First-principles data

ωB97M-V/C-PCM//B3LYP-D4 predicts that H$_{3}$PO$_{4}$-mediated Si–O bond hydrolysis in Si(OSiH$_{3}$)(OH)$_{2}$–OSiH$_{3}$ (SiO$_{2}$ cluster model) in water (3 further explicit waters, etchant at 1 mol/L, an alternative to the lowest path found, associative path) (remark: this method missed its lab check) has an overall free-energy barrier ΔG‡ (25 °C, largest climb from the reactants or any earlier minimum) of 98.5 kJ/mol.
ωB97M-V/C-PCM//B3LYP-D4 gives Si–O bond cleavage by H2O in the tin silicate cluster Si(OH)$_{3}$-OSn(OH)$_{3}$ in aqueous solution (3 further explicit waters, in pure water, associative path) (remark: this method missed its lab check; the metal has fewer neighbors than in many solids, so may react far more easily than its film; the metal may hold too few waters; forms with a further bridge, which can be much lower, were left out) an overall free-energy barrier ΔG‡ (25 °C, largest climb from the reactants or any earlier minimum) of 67.2 kJ/mol and a log10 k (Eyring, per bond, k in s⁻¹, 25 °C, pure water) of 1.0.
PBE0-D3(BJ)/SMD//B3LYP-D4 gives the reaction in which HF in water splits the Si–N bond of Si(NH$_{2}$)-NH at one vertex of a Si$_{4}$(NH)$_{6}$ cage mimicking silicon nitride (all other vertices bearing H) (3 further explicit waters, etchant at 1 mol/L, an alternative to the lowest path found, associative path) (remark: this method missed its lab check; ωB97M-V's Si-N barriers are far below those from measured etch rates) an overall free-energy barrier ΔG‡ (25 °C, largest climb from the reactants or any earlier minimum) of 14.9 kJ/mol.
PBE0-D3(BJ)/SMD//B3LYP-D4 predicts that the aqueous cleavage of the Si-H bond of SiH(SiH3)2-H (a cluster model of silicon) by HF with acetic acid (3 further explicit waters, etchant at 1 mol/L, its parts already together, associative path) (remark: this method missed its lab check) has an overall free-energy barrier ΔG‡ (25 °C, largest climb from the reactants or any earlier minimum) of 84.9 kJ/mol and a log10 of the reaction rate per bond in 1/s from the Eyring equation at 25 °C with the preassociated etchant complex at 1 M of -2.1.
ωB97M-V/SMD//B3LYP-D4 gives the aqueous cleavage of the Si-H bond of Si(SiH3)(SnH3)(OH)-H (a cluster model of SiGeSn) by HF (3 further explicit waters, etchant at 1 mol/L, associative path) (remark: this method missed its lab check) an overall free-energy barrier ΔG‡ (25 °C, largest climb from the reactants or any earlier minimum) of 67.4 kJ/mol, a log10 of the pseudo-first-order Eyring rate constant per bond in s⁻¹ at 25 °C and 1 mol/L etchant of 1.0 and a log10 k$_{Eyring}$ (second order, per bond, k in L mol⁻¹ s⁻¹, dilute limit, 25 °C) of 1.0.
LC-ωPBE-D3(BJ)/SMD//B3LYP-D4 predicts that Si nitride Si-N bond cleavage by F⁻ (Si(NH$_{2}$)$_{2}$(OH)-NHSiH$_{3}$ cluster, water as solvent) (3 further explicit waters, etchant at 1 mol/L, an alternative to the lowest path found, associative path) (remark: this method missed its lab check; ωB97M-V's Si-N barriers are far below those from measured etch rates) has an overall free-energy barrier ΔG‡ (25 °C, largest climb from the reactants or any earlier minimum) of 79.6 kJ/mol.
LC-ωPBE-D3(BJ)/SMD//B3LYP-D4 gives the aqueous oxidation of the Si-Si bond of SiH-Si under the dimer of a nine-atom cage cut from Si(100) and capped with H (a cluster model of silicon) by H2O2 (3 further explicit waters, etchant at 1 mol/L, an alternative to the lowest path found, one-step oxidation) (remark: this method missed its lab check) an overall free-energy barrier ΔG‡ (25 °C, largest climb from the reactants or any earlier minimum) of 158.8 kJ/mol.
r2SCAN-D4/SMD//B3LYP-D4 predicts that the aqueous cleavage of the B-O bond of B(OH)2-OPO(OH)2 (a cluster model of borophosphosilicate glass) by F⁻ (3 further explicit waters, etchant at 1 mol/L, associative path) (remark: this method missed its lab check) has an overall free-energy barrier ΔG‡ (25 °C, largest climb from the reactants or any earlier minimum) of 33.7 kJ/mol and a log10 of the pseudo-first-order Eyring rate constant per bond in s⁻¹ at 25 °C and 1 mol/L etchant of 6.9.
ωB97M-V/C-PCM//B3LYP-D4 predicts that the aqueous cleavage of the Si-N bond of Si(NH2)2(OH)-NHSiH3 (a cluster model of silicon nitride) by H2O2 (keeping its O-O bond) (3 further explicit waters, etchant at 1 mol/L, an alternative to the lowest path found, associative path) (remark: this method missed its lab check; ωB97M-V's Si-N barriers are far below those from measured etch rates) has an overall free-energy barrier ΔG‡ (25 °C, largest climb from the reactants or any earlier minimum) of 80.6 kJ/mol.
r2SCAN-D4/SMD//B3LYP-D4 gives the aqueous cleavage of the Mo-O bond of MoO2(OH)-OMoO2OH (a cluster model of MoO3) by F⁻ (3 further explicit waters, etchant at 1 mol/L, a path on which the metal first binds the new group) (remark: this method missed its lab check; the vibrations don't confirm a saddle; the metal has fewer neighbors than in many solids, so may react far more easily than its film; the metal may hold too few waters; ωB97M-V's barriers on metals are below measured ones; forms with a further bridge, which can be much lower, were left out) an overall free-energy barrier ΔG‡ (25 °C, largest climb from the reactants or any earlier minimum) of 21.5 kJ/mol and a log10 of the pseudo-first-order Eyring rate constant per bond in s⁻¹ at 25 °C and 1 mol/L etchant of 9.0.
LC-ωPBE-D3(BJ)/SMD//B3LYP-D4 predicts that the aqueous cleavage of the Si-N bond of SiH(OH)2-NHSiH3 (a cluster model of silicon nitride) by F⁻ (3 further explicit waters, etchant at 1 mol/L, an alternative to the lowest path found, associative path) (remark: this method missed its lab check; ωB97M-V's Si-N barriers are far below those from measured etch rates) has an overall free-energy barrier ΔG‡ (25 °C, largest climb from the reactants or any earlier minimum) of 71.1 kJ/mol.
ωB97M-V/SMD//B3LYP-D4 predicts that the aqueous cleavage of the Si-Si bond of SiH2(SiH3)-SiH3 (a cluster model of silicon) by water (helped by HF) (3 further explicit waters, etchant at 1 mol/L, direct path with no adduct) (remark: this method missed its lab check) has an overall free-energy barrier ΔG‡ (25 °C, largest climb from the reactants or any earlier minimum) of 139.7 kJ/mol, a log10 of the pseudo-first-order Eyring rate constant per bond in s⁻¹ at 25 °C and 1 mol/L etchant of -11.7 and a log10 k$_{Eyring}$ (second order, per bond, k in L mol⁻¹ s⁻¹, dilute limit, 25 °C) of -11.7.
ωB97M-V/SMD//B3LYP-D4 predicts that the HF$_{2}$⁻-induced splitting of the Si–N bond of the water-solvated silicon nitride cluster Si(NH$_{2}$)$_{2}$F-NHSiH$_{3}$ (3 further explicit waters, etchant at 1 mol/L, a second alternative to the lowest path found, associative path) (remark: this method missed its lab check; ωB97M-V's Si-N barriers are far below those from measured etch rates) has an overall free-energy barrier ΔG‡ (25 °C, largest climb from the reactants or any earlier minimum) of 68.0 kJ/mol.
r2SCAN-D4/SMD//B3LYP-D4 gives H$_{2}$F$_{3}$⁻ attack on a Si(OSiH$_{3}$)$_{2}$(OH)-OSiH$_{3}$ cluster representing SiO$_{2}$ with Si–O bond rupture in aqueous medium (3 further explicit waters, etchant at 1 mol/L, associative path) (remark: this method missed its lab check) an overall free-energy barrier ΔG‡ (25 °C, largest climb from the reactants or any earlier minimum) of 39.9 kJ/mol and a log10 of the pseudo-first-order Eyring rate constant per bond in s⁻¹ at 25 °C and 1 mol/L etchant of 5.8.
PBE0-D3(BJ)/SMD//B3LYP-D4 predicts that the aqueous cleavage of the Ga-O bond of Ga(OH)F(H2O)-OGa(OH)2(H2O) (a cluster model of Ga2O3) by OH⁻ (3 further explicit waters, etchant at 1 mol/L, hydrolysis) (remark: this method missed its lab check; the metal has fewer neighbors than in many solids, so may react far more easily than its film; the metal may hold too few waters; ωB97M-V's barriers on metals are below measured ones; forms with a further bridge, which can be much lower, were left out) has an overall free-energy barrier ΔG‡ (25 °C, largest climb from the reactants or any earlier minimum) of 25.6 kJ/mol and a log10 of the pseudo-first-order Eyring rate constant per bond in s⁻¹ at 25 °C and 1 mol/L etchant of 8.3.
r2SCAN-D4/SMD//B3LYP-D4 predicts that HF$_{2}$⁻ attack on a SiF$_{3}$-SnH$_{3}$ cluster representing SiGeSn with Si–Sn bond rupture in aqueous medium (3 further explicit waters, etchant at 1 mol/L, an alternative to the lowest path found, associative path) (remark: this method missed its lab check; rough, as a constrained structure stands in for a saddle) has an overall free-energy barrier ΔG‡ (25 °C, largest climb from the reactants or any earlier minimum) of 23.2 kJ/mol.
ωB97M-V/SMD//B3LYP-D4 gives the aqueous cleavage of the Si-H bond of SiH(SiH3)2-H (a cluster model of silicon) by OH⁻ (2 further explicit waters, etchant at 1 mol/L, an alternative to the lowest path found, associative path) (remark: this method missed its lab check) an overall free-energy barrier ΔG‡ (25 °C, largest climb from the reactants or any earlier minimum) of 67.0 kJ/mol.
ωB97M-V/SMD//B3LYP-D4 predicts that the aqueous reaction of H$_{3}$PO$_{4}$ with Si(NHSiH$_{3}$)$_{2}$(NH$_{2}$)–NHSiH$_{3}$ (a molecular model of silicon nitride) to cleave the Si–N linkage (3 further explicit waters, etchant at 1 mol/L, associative path) (remark: this method missed its lab check; ωB97M-V's Si-N barriers are far below those from measured etch rates) has an overall free-energy barrier ΔG‡ (25 °C, largest climb from the reactants or any earlier minimum) of 29.9 kJ/mol, a log10 of the pseudo-first-order Eyring rate constant per bond in s⁻¹ at 25 °C and 1 mol/L etchant of 7.6 and a log10 k$_{Eyring}$ (second order, per bond, k in L mol⁻¹ s⁻¹, dilute limit, 25 °C) of 9.4.
PBE0-D3(BJ)/SMD//B3LYP-D4 predicts that the hydrolysis of Si(OSiH$_{3}$)$_{3}$-NHSiH$_{3}$ (a SiON cluster model) at the Si-N bond by liquid water (3 further explicit waters, in pure water, associative path) (remark: this method missed its lab check; ωB97M-V's Si-N barriers are far below those from measured etch rates) has an overall free-energy barrier ΔG‡ (25 °C, largest climb from the reactants or any earlier minimum) of 77.5 kJ/mol and a log10 k (Eyring, per bond, k in s⁻¹, 25 °C, pure water) of -0.8.
ωB97M-V/C-PCM//B3LYP-D4 gives Si–O hydrolysis (cluster: Si(OH)$_{3}$-OSiH$_{3}$, model for: SiO$_{2}$, reagent and solvent: water) (6 further explicit waters, in pure water, associative path) (remark: this method missed its lab check) an overall free-energy barrier ΔG‡ (25 °C, largest climb from the reactants or any earlier minimum) of 82.5 kJ/mol and a log10 k (Eyring, per bond, k in s⁻¹, 25 °C, pure water) of -1.7.
ωB97M-V/C-PCM//B3LYP-D4 gives the aqueous cleavage of the Si-Si bond of SiH3-SiH3 (a cluster model of silicon) by HF with H3O⁺ (3 further explicit waters, etchant at 1 mol/L, its parts already together, direct path with no adduct) (remark: this method missed its lab check) an overall free-energy barrier ΔG‡ (25 °C, largest climb from the reactants or any earlier minimum) of 155.9 kJ/mol and a log10 of the reaction rate per bond in 1/s from the Eyring equation at 25 °C with the preassociated etchant complex at 1 M of -14.5.
ωB97M-V/C-PCM//B3LYP-D4 predicts that the Ge–Si bond-breaking step for Ge(OSiH$_{3}$)$_{3}$-SiH$_{3}$ + HF$_{2}$⁻ in aqueous solution (cluster model of the SiGe underlying the native oxide) (3 further explicit waters, etchant at 1 mol/L, an alternative to the lowest path found, associative path) (remark: this method missed its lab check; ωB97M-V's barriers for Ge and SiGe are far above those from measured etch rates) has an overall free-energy barrier ΔG‡ (25 °C, largest climb from the reactants or any earlier minimum) of 174.0 kJ/mol.
LC-ωPBE-D3(BJ)/SMD//B3LYP-D4 predicts that the aqueous cleavage of the Si-Si bond of Si(SiH3)2(OH)-SiH3 (a cluster model of silicon) by water (helped by H3PO4) (3 further explicit waters, etchant at 1 mol/L, an alternative to the lowest path found, associative path) (remark: this method missed its lab check; a structure keeps a stray imaginary mode) has an overall free-energy barrier ΔG‡ (25 °C, largest climb from the reactants or any earlier minimum) of 137.1 kJ/mol.
DLPNO-CCSD(T)/CBS//B3LYP-D4 plus ωB97M-V/SMD solvation predicts that the aqueous cleavage of the Si-O bond of Si(OH)2(O⁻)-OSiH3 (a cluster model of SiO2 in an alkali) by F⁻ (3 further explicit waters, etchant at 1 mol/L, associative path) (remark: this method missed its lab check; continuum solvation is poor at so high a charge) has an overall free-energy barrier ΔG‡ (25 °C, largest climb from the reactants or any earlier minimum) of 65.2 kJ/mol and a log10 of the pseudo-first-order Eyring rate constant per bond in s⁻¹ at 25 °C and 1 mol/L etchant of 1.4.
ωB97M-V/C-PCM//B3LYP-D4 predicts that the aqueous cleavage of the Sn-O bond of Sn(OH)3-OIn(OH)2(H2O) (a cluster model of an oxide of In, Ga, Zn or Sn, such as IGZO or ITO) by water (3 further explicit waters, in pure water, hydrolysis) (remark: this method missed its lab check; the metal has fewer neighbors than in many solids, so may react far more easily than its film; the metal may hold too few waters; ωB97M-V's barriers on metals are below measured ones; forms with a further bridge, which can be much lower, were left out) has an overall free-energy barrier ΔG‡ (25 °C, largest climb from the reactants or any earlier minimum) of 57.3 kJ/mol and a log10 k (Eyring, per bond, k in s⁻¹, 25 °C, pure water) of 2.8.
LC-ωPBE-D3(BJ)/SMD//B3LYP-D4 predicts that the Nb–N hydrolysis step in wet etching of surface-oxidized niobium nitride by aqueous acid (H₃O⁺ on the NbO(OH)₂-NHNbO(OH)₂ cluster) (reactants plus 3 explicit H2O, etchant conc. 1 M, hydrolysis route) (remark: this method missed its lab check; rough, as its top isn't a saddle; the metal has fewer neighbors than in many solids, so may react far more easily than its film; the metal may hold too few waters; ωB97M-V's barriers on metals are below measured ones; forms with a further bridge, which can be much lower, were left out) has an overall free-energy barrier ΔG‡ (25 °C, largest climb from the reactants or any earlier minimum) of 32.3 kJ/mol and a log10 of the pseudo-first-order Eyring rate constant per bond in s⁻¹ at 25 °C and 1 mol/L etchant of 7.1.
ωB97M-V/SMD//B3LYP-D4 predicts that the aqueous cleavage of the Hf-O bond of Hf(OH)3-OHf(OH)3 (a cluster model of HfO2) by HF2⁻ (2 further explicit waters, etchant at 1 mol/L, a path on which the metal first binds the new group) (remark: this method missed its lab check; the metal has fewer neighbors than in many solids, so may react far more easily than its film; the metal may hold too few waters; ωB97M-V's barriers on metals are below measured ones; forms with a further bridge, which can be much lower, were left out) has an overall free-energy barrier ΔG‡ (25 °C, largest climb from the reactants or any earlier minimum) of 63.2 kJ/mol and a log10 of the pseudo-first-order Eyring rate constant per bond in s⁻¹ at 25 °C and 1 mol/L etchant of 1.7.
LC-ωPBE-D3(BJ)/SMD//B3LYP-D4 predicts that the wet-etch step in which HF and H$_{3}$O⁺ in water jointly break the Zr-O bond of the ZrO$_{2}$ cluster model Zr(OH)$_{2}$F-OZr(OH)$_{3}$ (3 further explicit waters, etchant at 1 mol/L, its parts already together, an alternative to the lowest path found, a path on which the metal first binds the new group) (remark: this method missed its lab check; the metal has fewer neighbors than in many solids, so may react far more easily than its film; the metal may hold too few waters; ωB97M-V's barriers on metals are below measured ones; forms with a further bridge, which can be much lower, were left out) has an overall free-energy barrier ΔG‡ (25 °C, largest climb from the reactants or any earlier minimum) of 59.8 kJ/mol.
LC-ωPBE-D3(BJ)/SMD//B3LYP-D4 gives F⁻-mediated splitting of SiF$_{3}$-OSiH$_{3}$ (SiO$_{2}$ model cluster) at its Si–O bond under aqueous conditions (3 further explicit waters, etchant at 1 mol/L, associative path) (remark: this method missed its lab check; rough, as its top isn't a saddle) an overall free-energy barrier ΔG‡ (25 °C, largest climb from the reactants or any earlier minimum) of 51.8 kJ/mol and a log10 of the pseudo-first-order Eyring rate constant per bond in s⁻¹ at 25 °C and 1 mol/L etchant of 3.7.
LC-ωPBE-D3(BJ)/SMD//B3LYP-D4 gives the aqueous etch step in which water breaks the Ge-H bond of SiGe (modeled as the cluster Ge(SiH$_{3}$)$_{3}$-H) (3 further explicit waters, in pure water, direct path with no adduct) (remark: this method missed its lab check; ωB97M-V's barriers for Ge and SiGe are far above those from measured etch rates) an overall free-energy barrier ΔG‡ (25 °C, largest climb from the reactants or any earlier minimum) of 199.3 kJ/mol and a log10 k (Eyring, per bond, k in s⁻¹, 25 °C, pure water) of -22.1.
LC-ωPBE-D3(BJ)/SMD//B3LYP-D4 predicts that the aqueous cleavage of the Ge-Si bond of GeH-Si at a corner of a ten-atom cage cut from silicon and capped with H, as on a (111) face, with Si elsewhere (a cluster model of SiGe) by water (3 further explicit waters, in pure water, direct path with no adduct) (remark: this method missed its lab check; ωB97M-V's barriers for Ge and SiGe are far above those from measured etch rates) has an overall free-energy barrier ΔG‡ (25 °C, largest climb from the reactants or any earlier minimum) of 212.9 kJ/mol and a log10 k (Eyring, per bond, k in s⁻¹, 25 °C, pure water) of -24.5.
ωB97M-V/SMD//B3LYP-D4 gives aqueous Si-N bond scission in Si(NHSiH$_{3}$)$_{3}$-NH$_{2}$ (a cluster representing silicon nitride) by H$_{3}$PO$_{4}$ in the presence of H$_{3}$O⁺ (3 further explicit waters, etchant at 1 mol/L, its parts already together, associative path) (remark: this method missed its lab check; ωB97M-V's Si-N barriers are far below those from measured etch rates) an overall free-energy barrier ΔG‡ (25 °C, largest climb from the reactants or any earlier minimum) of 16.3 kJ/mol and a log10 of the reaction rate per bond in 1/s from the Eyring equation at 25 °C with the preassociated etchant complex at 1 M of 9.9.